Simulation summary

r2SCAN+U predicts that Au₂Cu₂O₄Ti [P2/m] has a cell volume per atom of 13 Å³ per atom.
r2SCAN+rVV10 predicts that GeIn₂Te [I4̄2d] has a cell volume per atom of 32 Å³ per atom.
r2SCAN+U+rVV10 predicts that Cu₃F₂O₂ [P2₁/c] has a cell volume per atom of 10 Å³ per atom.
r2SCAN gives LuCo [I41/amd] a cell volume per atom of 19 Å³ per atom.
r2SCAN predicts that Al₂BLaMn₂ [P4/mmm] has a cell volume per atom of 17 Å³ per atom.
r2SCAN+rVV10 gives CrO₅Ru [P1̄] a cell volume per atom of 12 Å³ per atom.
r2SCAN predicts that AlGe₂N₃ [Pnma] has a cell volume per atom of 13 Å³ per atom.
r2SCAN predicts that CuLaSiTa [Amm2] has a cell volume per atom of 20 Å³ per atom.
r2SCAN predicts that As₂O₇SrTl₂ [R3̄m] has a cell volume per atom of 20 Å³ per atom.
r2SCAN gives Cu₂LiNbS₄ [I4̄] a cell volume per atom of 22 Å³ per atom.
r2SCAN+U gives IrMnO₆Ti [Pna2₁] a cell volume per atom of 10 Å³ per atom.
r2SCAN predicts that SrTaCu2As3 [P1] has a cell volume per atom of 23 Å³ per atom.